Computed values

cubic MnZrF$_{6}$ by HSE06 (remark: without LO-TO splitting) → highest Γ-point phonon frequency 643 cm^-1
NaAlSbH in P63mc, on the lattice of NaAlAsH by r2SCAN+D3(BJ) → calculated E$_{g}$^dir 3.041 eV